| Formula | Symmetry | System | Theory | Remark | Result |
|---|---|---|---|---|---|
| 4H-SiC | P63mc | B on C's site next to Ge on Si's site, 4H polytype, charge +1, spin 1, on the hexagonal site of Si and the quasi-cubic site of C, about C1 symmetry, nucleus: C with 4 Si at 1.88 to 1.90 Å, 3.04 Å from the atom with the most spin | HSE06 | the ground state is unsure | smallest-magnitude principal component of the carbon-13 HFC tensor 0.98 MHz; intermediate-magnitude principal value of the ¹³C hyperfine tensor 2.80 MHz; principal ¹³C hyperfine coupling constant of largest magnitude 14.0 MHz; part of the ¹³C hyperfine constant a_iso due to core-electron spin polarization -5.30 MHz |
| a single Zr adatom on bare AlN(10-10) | - | - | transition-state theory on HSE06//r2SCAN+rVV10 with r2SCAN+rVV10's prefactor | the same calculation in r2SCAN+rVV10 missed its lab check on barriers; assumes that the spin changes freely along the path | hop frequency per pathway in the second easiest direction at 25 °C 4.4e-35 s⁻¹; hop frequency per pathway in the second easiest direction at 100 °C 1.6e-25 s⁻¹; hop frequency per pathway in the second easiest direction at 250 °C 1.3e-14 s⁻¹; hop frequency per pathway in the second easiest direction at 400 °C 1.4e-08 s⁻¹ |
| surface reaction H2O2(ads) → 2 OH(ads) on Mo(110) with (CH3)3CN preadsorbed at a coverage of 2.9 nm⁻² | - | A = 1.75 nm² | r2SCAN+rVV10//rev-vdW-DF2 | the same calculation in rev-vdW-DF2 missed its lab check on clean surfaces' barriers; no saddle, as the path falls straight to the products; a reactant or product has no intact minimum | E_max(proposed path) − E(separately adsorbed products) 5.80 eV; apparent activation energy along the proposed path, relative to the reactant in the gas phase -0.77 eV |
| breaking of the Si-O bond in a cluster model of SiO2, Si(OSiH3)2(OCH3)-OSiH3, on reaction with H3PO4 in the aqueous phase | - | extra explicit waters: 3, etchant: 1 M, mechanism: associative | ωB97M-V/SMD//B3LYP-D4 | this method missed its lab check; in ωB97M-V/SMD it lies below a neighboring minimum, so is no barrier from that side | TS3 free energy vs. free reactants (Si-O bond rupture, 25 °C) 70.1 kJ mol⁻¹ |
| net reaction RuF5 (gas) + 4/3 Al(CH3)3 (gas) ⟶ RuAl (solid) + 1/3 AlF3 (gas) + 4 CH3F (gas) | - | - | RPBE//rev-vdW-DF2 | this method missed its lab check, putting depositions too far uphill | E_elec(products) − E_elec(reactants) -4.57 eV; ΔG_rxn (200 °C, each gas at 1 bar) -5.21 eV; ΔG_rxn (300 °C, each gas at 1 bar) -5.37 eV; ΔG_rxn (400 °C, each gas at 1 bar) -5.52 eV |
| zircon-type HfSiO4 | - | B dopant on a Si site neighboring an Y dopant on a Hf site, charge -1, spin 1/2, about Cs symmetry, nucleus: O with 1 Si at 1.63 Å and 2 Hf at 2.12 to 2.24 Å, 4.56 Å from the atom with the most spin, mean of 2 alike | DD-PBE0 on HSE06 geometries | - | isotropic ¹⁷O HFCC -2.44 MHz; ¹⁷O dipolar hyperfine coupling T (A∥ = a_iso + 2T) -2.39 MHz; site spin magnetisation (Voronoi-cell integration) 0.012 electrons |
| amorphous mixed oxide of indium, gallium and zinc in the atomic proportions 1:3:6 | - | Zn atom (bonded to 4 O; 3.97 Å from the defect) at an O vacancy (charge 0; the missing O was bonded to 1 Ga and 2 Zn; nearest metals Zn at 1.3 Å, Ga at 1.6 Å, Ga at 2.8 Å, Zn at 2.9 Å and Zn at 3.4 Å) | LAK on r2SCAN geometries | such values missed their lab check; a learned potential made the glass | ⁶⁷Zn quadrupolar coupling constant C_Q 48.0 MHz |
| (01-12) GaF3 at the fivefold site | - | ligand transfer F* + HBr → Br* + HF, which hands Br to a top Ga atom (originally bonded to 5 F), cell area 2.01 nm² | ωB97M-V//r2SCAN+rVV10 | r2SCAN+rVV10 missed its lab check on barriers; a higher saddle may lie on the way; a lower path may exist; the saddle covers only a later part of the step | activation energy from the initial state 0.69 eV; apparent activation barrier relative to the separated reactants -0.34 eV; maximum energy climb along the path through desorption, from any state to a later one 1.29 eV |
| zinc-blende GaP | F-43m | Cd on Ga's site next to O on P's site, in its lowest form at each charge | HSE06 | not checked against measurements | thermodynamic transition level ε(0/-2) relative to the valence band maximum at a hydrostatic volumetric strain of -1.5% 1.886 eV; thermodynamic transition level ε(0/-2) relative to the valence band maximum at a hydrostatic volumetric strain of +1.5% 1.856 eV; defect level (0/-2) above Ev with -2% biaxial strain in the (001) plane, in the energetically preferred orientation 1.698 eV; defect level (0/-2) above Ev with +2% biaxial strain in the (001) plane, in the energetically preferred orientation 1.661 eV; (0/-2) charge transition level above the VBM at -1% strain under uniaxial stress along [110], most favorable defect orientation 1.794 eV; (0/-2) charge transition level above the VBM at +1% strain under uniaxial stress along [110], most favorable defect orientation 1.804 eV |
| Ir | Fm-3m | decohesion at a (111) layer of interstitial carbon atoms, C areal density 3.91 nm⁻², i.e. 1 per 4 in-plane primitive cells, uncharged cell, interlayer spacing 2.22 Å at the cut | r2SCAN+rVV10 on r2SCAN geometries | not checked against measurements | change in relaxed work of separation per C atom (bulk-to-surface segregation energy, negative if embrittling) -2.22 eV; relative shift of the relaxed separation work from the pure-crystal value -23.6 %; energy per unit cross-sectional area to cleave into two relaxed surfaces 4.51 J m⁻² |
| amorphous SiO2 with 4.1 Si-CH3 per nm² | - | C atom (in a molecule with no bond to the surface; bonded to 3 H and N; one of 8 alike) of intact adsorbed Zr(NMe2)4, coverage 0.69 per nm² | HSE06 ΔSCF on r2SCAN+rVV10 geometries | not checked against measurements; one small patch, and a learned potential made the glass | C 1s CLS relative to gas-phase Zr(NMe2)4 reference (C bonded to 3 H and N, mean over 8 atoms) -0.72 eV |
| IrO2 | P42/mnm | Pt dopant on an O site, chemical potentials bounded by the elemental phases or spontaneous vacancy formation, competing compounds not considered | r²SCAN | not checked against measurements | dissolution energy of Pt from bulk Pt (Ir-rich) 5.38 eV; dissolution energy of Pt from bulk Pt (O-rich) 6.81 eV |
| amorphous In-Ga-Zn oxide (In:Ga:Zn = 1:1:2) | - | In atom (neighbours O at 2.10, 2.12, 2.23, 2.24 and 2.26 Å; nearest metal Ga at 3.11 Å; 1.98 Å from the defect) at an O vacancy with one H 3.6 Å away (charge 0; as H on metal; the missing O was bonded to 1 In, 1 Ga and 2 Zn; the metals nearest to the vacant site are In at 2.0 Å, In at 2.0 Å, Zn at 2.1 Å, Ga at 2.6 Å and Zn at 3.3 Å) | LAK on r2SCAN geometries | not checked against measurements; a learned potential made the glass; it may ionize in a larger cell; the isotropic part lacks core polarization; this form is never the stable one in HSE06 | ¹¹⁵In isotropic hyperfine coupling constant 1343 MHz; principal value of A(¹¹⁵In) with the smallest magnitude 1297 MHz; principal ¹¹⁵In hyperfine coupling constant of intermediate magnitude 1305 MHz; principal value of A(¹¹⁵In) with the largest magnitude 1426 MHz |
| gas-phase ligand exchange MoO2F2 + Al(N(CH3)2)3 → MoO2(N(CH3)2)F + Al(N(CH3)2)2F | - | - | ωB97X-D3(BJ) | - | interatomic distance R(Mo-N) of the newly created bond in the first product 1.90 Å; Mayer bond order of the new Mo-N bond in the first product 1.02; q_Mo (Hirshfeld, product 1) 0.97 e; newly formed Al–F bond distance in product 2 1.66 Å; Mayer bond order of the new Al-F bond in the second product 1.05; Hirshfeld charge on Al in the second product 0.64 e |
| (111) face of bare nickel | - | ordered monolayer of the carboxylic acid C5H10O2 (R-COOH → RCOO* + ½ H2, R = butyl), surface density 5.5 molecules per nm², 2 in each cell | rev-vdW-DF2 | this kind of calculation missed its lab check; such changes were mostly too negative | ΔWF upon coating -1.56 eV |
| gaseous WFCl | - | name: chlorofluorotungsten | PBE0-D3(BJ)//ωB97X-D3(BJ) | not checked against measurements; a ground state's spin is unsure; this method's vertical and adiabatic electronic energies are in an impossible order, so at least one is poor | electron affinity (adiabatic) 1.63 eV; anion VDE 1.74 eV |
| antipolar Pbca phase of HfO2 with La and V substituted on 9.38% and 9.38% of the cation sites, respectively | - | zero stress, one Hf26La3V3O64 special quasirandom structure (SQS) | r²SCAN | not checked against measurements | pseudocubic lattice parameter, shortest axis 5.047 Å; intermediate-length cell edge in the pseudocubic setting 5.106 Å; max(apc, bpc, cpc) 5.264 Å |
| amorphous mixed oxide of indium, gallium and zinc in the atomic proportions 1:3:2 | - | O atom (bonded to 2 Ga and 2 Zn; 2.67 Å from the defect) at interstitial H (charge -1; as H on metal; nearest metals In at 1.9 Å, Ga at 1.9 Å, Zn at 2.0 Å, Ga at 3.1 Å and Ga at 3.3 Å) | r²SCAN | such values missed their lab check; a learned potential made the glass; usually not the lowest form at this charge | C_Q(¹⁷O) -2.47 MHz; electric field gradient asymmetry parameter 0.36 |
| antipolar Pbca phase of HfO2 with Si and Sn substituted on 3.12% and 3.12% of the cation sites, respectively | - | zero stress, one Hf30SiSnO64 special quasirandom structure (SQS) | r2SCAN+rVV10 | - | V per cation 32.68 Å³ |
| aqueous cleavage of the Si-O bond of Si(CH3)(OH)2-OSiH3 (a cluster model of a low-k organosilicate) by H2O2 (keeping its O-O bond) | - | extra explicit waters: 3, etchant: 1 M, mechanism: associative | ωB97M-V/C-PCM//B3LYP-D4 | this method missed its lab check; in ωB97M-V/SMD it lies below a neighboring minimum, so is no barrier from that side | free energy of TS1 with respect to the isolated reactants at 25 °C (Si–O formation with 2 H transfers) 101.1 kJ mol⁻¹; TS2 free energy referenced to the free reactants (H-transfer step, T = 25 °C) 99.0 kJ mol⁻¹ |
| a-Y2O3 | - | reaction Y-O + NH3 → Y-NH2 + H-O of one molecule with one Y-O bond, a single bond of length 2.12 Å selected for low TS energy, target Y bound to 5 O, departing O bound to 4 Y at 96°, 98° and 160° from the bond | r2SCAN+rVV10 | this method missed its lab check on reaction energies; a learned potential made the glass; other bonds change too; the search is unsure in glasses with a metal; the attacked bond doesn't fully break | ΔrG at 25 °C and gas partial pressures of 1 bar each 0.04 eV; ΔrG at 400 °C and gas partial pressures of 1 bar each 0.69 eV; ΔrG at 900 °C and gas partial pressures of 1 bar each 1.51 eV |
| NiCl2(10-14) | - | reaction Ni* + 2 Cl* + 2 NH3(g) → Ni vacancy + Ni(NH2)2(g) + 2 HCl(g) at a top Ni atom (originally bonded to 5 Cl), 1.44 nm² cell | r2SCAN+rVV10 | this method missed its lab check on which materials etch; another spin state is close in energy | overall reaction energy per atom removed 5.53 eV |
| gaseous Pt(OH)(Me-amd) | - | name: (N,N'-dimethylacetamidinato)(hydroxo)platinum | binary-encounter-Bethe (BEB) theory on G0W0 levels//ωB97X-D3(BJ) | not checked against measurements | Maxwell-averaged electron ionisation rate coefficient ⟨σv⟩ at Te = 2 eV 1.3e-15 m³/s; Maxwell-averaged electron ionisation rate coefficient ⟨σv⟩ at Te = 3 eV 8e-15 m³/s; Maxwell-averaged electron ionisation rate coefficient ⟨σv⟩ at Te = 5 eV 4.2e-14 m³/s; Maxwell-averaged electron ionisation rate coefficient ⟨σv⟩ at Te = 10 eV 1.9e-13 m³/s |
| bilayer of BiTeI (I-Bi-Te from the bottom) on BiTeI (Te-Bi-I from the bottom) in AbC AbC stacking | - | stacking notation starts at the bottom, capitals mark anions | rev-vdW-DF2 | not checked against measurements | frequency of the shearing vibration between rigid layers 10.8 cm-1; interlayer breathing mode of rigid layers 20.9 cm-1 |